First-principles data

Na₄IF₃ in Pm3̄m, No. 221 | WC (remark: doubtful: it includes the strain energy of another functional's geometry) | energy of mixing from NaI and NaF in the Fm-3m structure 342.8 meV/atom